Computed values

uncovered (0001) face of ruthenium, C atom (in C13H17HfO; bonded to H, 2 C and Hf; one of 6 alike) of reacted Hf(MeCp)2Me(OMe) (split into C13H17HfO (on Ru) and CH3 (on Ru)), surface coverage 0.63 nm⁻²; r²SCAN+rVV10 (remark: other products may be lower); carbon–hydrogen bond length: 1.08 Å; min. C-C bond distance: 1.40 Å; longest C–C bond length: 1.43 Å; carbon–hafnium bond length: 2.51 Å; z − z(top heavy atom of the adsorbate-free surface): 4.2 Å
clean (100) surface of germanium with p(2×2) ordering of buckled dimers, C atom (bonded to 2 H, O and C) of intact adsorbed EtOH, surface coverage 0.78 nm⁻²; r²SCAN+rVV10; carbon–hydrogen bond length: 1.09 Å; carbon–oxygen bond length: 1.46 Å; C-C bond distance: 1.50 Å; z − z(top heavy atom of the adsorbate-free surface): 1.3 Å
Si(100)-(2×1), with one OH and one H on each dimer, and every OH on the same side of the row, C atom (in a molecule with no bond to the surface; bonded to 3 H and C) of intact adsorbed acetic acid, coverage 0.85 per nm²; r²SCAN+rVV10 (remark: at best metastable, as a reacted form is lower); carbon–hydrogen bond length: 1.09 Å; C-C bond distance: 1.50 Å; z − z(top heavy atom of the adsorbate-free surface): 2.2 Å
α-SiO2(0001) (quartz) with 9.7 geminal Si–OH groups per nm², C atom (in a molecule with no bond to the surface; bonded to 3 H and N; one of 2 alike) of intact adsorbed HNMe2, surface coverage 0.70 nm⁻²; r²SCAN+rVV10; carbon–hydrogen bond length: 1.09 Å; carbon–nitrogen bond length: 1.47 Å; z − z(top heavy atom of the adsorbate-free surface): 2.1 Å
amorphous Al2O3 surface with F at an areal density of 7.2 atoms/nm², C atom (bonded to 2 H, O and C) of intact adsorbed EtOH, surface coverage 0.90 nm⁻²; r²SCAN+rVV10 (remark: one small patch, and a learned potential made the glass; the surface is metastable, as it has a lower form); carbon–hydrogen bond length: 1.09 Å; carbon–oxygen bond length: 1.48 Å; C-C bond distance: 1.50 Å; z − z(top heavy atom of the adsorbate-free surface): 0.9 Å
(2×2)-O_fcc/Ir(111) at θ_O = 0.25, C atom (in C4H10Al; bonded to 2 H, C and Al) of reacted AlEt3 (split into C4H10Al (on Ir and O) and C2H5 (on O)), surface coverage 0.98 nm⁻²; r²SCAN+rVV10 (remark: other products may be lower); carbon–hydrogen bond length: 1.10 Å; C-C bond distance: 1.53 Å; carbon–aluminum bond length: 1.96 Å; z − z(top heavy atom of the adsorbate-free surface): 2.5 Å
amorphous InGaZnO4 with 6.9 OH groups/nm², C atom (in C10H14InO4; bonded to H and 2 C; one of 2 alike) of the adsorbed product of the step O-H* + In(acac)3 → O-In(acac)2* + Hacac, surface coverage 0.86 nm⁻²; r²SCAN+rVV10 (remark: one small patch, and a learned potential made the glass; the surface is metastable, as it has a lower form; the product may have lower forms); carbon–hydrogen bond length: 1.08 Å; C-C bond distance: 1.40 Å; z − z(top heavy atom of the adsorbate-free surface): 1.0 Å
hydroxylated monoclinic HfO2(-111), with 2.3 terminal OH and 2.3 bridging OH per nm², C atom (bonded to 3 H and S) of intact adsorbed MeSO3H, coverage 0.76 per nm²; r²SCAN+rVV10 (remark: at best metastable, as a reacted form is lower); carbon–hydrogen bond length: 1.09 Å; carbon–sulfur bond length: 1.75 Å; z − z(top heavy atom of the adsorbate-free surface): 2.8 Å
bare Mo(110), C atom (bonded to 3 H and O) of intact adsorbed MeOH, coverage 0.89 per nm²; r²SCAN+rVV10 (remark: at best metastable, as a reacted form is lower); carbon–hydrogen bond length: 1.09 Å; carbon–oxygen bond length: 1.44 Å; z − z(top heavy atom of the adsorbate-free surface): 3.3 Å
β-Si3N4(0001) with 6.0 NH2 and 6.0 NH per nm², C atom (in C3H9AlNO; bonded to H, O and 2 C) of the adsorbed product of the step N-AlMe(OiPr)* + NH3 → N-Al(NH2)(OiPr)* + CH4 (earlier: AlMe2(OiPr) monomer binds at N-H and loses Me as CH4), coverage 0.67 per nm²; r²SCAN+rVV10 (remark: the product may have lower forms); carbon–hydrogen bond length: 1.10 Å; carbon–oxygen bond length: 1.43 Å; min. C-C bond distance: 1.52 Å; longest C–C bond length: 1.53 Å; z − z(top heavy atom of the adsorbate-free surface): 2.1 Å
pristine NiSi(010) in the Pnma setting with b as the smallest lattice parameter, C atom (in C10H10Ru; bonded to H, 2 C and Ru; one of 8 alike) of reacted RuCp2 (rearranged), surface coverage 0.89 nm⁻²; r²SCAN+rVV10 (remark: the thin slab distorts; the surface is metastable, as it has a lower form; other products may be lower); carbon–hydrogen bond length: 1.08 Å; min. C-C bond distance: 1.42 Å; longest C–C bond length: 1.43 Å; carbon–ruthenium bond length: 2.16 Å; z − z(top heavy atom of the adsorbate-free surface): 3.5 Å
clean (100) facet of the cubic polymorph of TaN (distorted structure), C atom (in CH3; bonded to 3 H, and to Ta of the surface; one of 2 alike) of reacted InMe3 (split into CH3In (on Ta) and 2 × CH3 (on Ta)), surface coverage 0.65 nm⁻²; r²SCAN+rVV10 (remark: the thin slab distorts; the surface is metastable, as it has a lower form; other products may be lower); carbon–hydrogen bond length: 1.10 Å; bond length between adsorbate C and surface Ta: 2.23 Å; z − z(top heavy atom of the adsorbate-free surface): 1.7 Å
bare RuAl(110), C atom (bonded to H, C and 2 Co) of intact adsorbed dicobalt hexacarbonyl tert-butylacetylene, coverage 1.00 per nm²; r²SCAN+rVV10 (remark: at best metastable, as a reacted form is lower); carbon–hydrogen bond length: 1.08 Å; C-C bond distance: 1.33 Å; minimum bond distance r_min(C–Co): 1.94 Å; maximum bond distance r_max(C–Co): 1.95 Å; z − z(top heavy atom of the adsorbate-free surface): 3.7 Å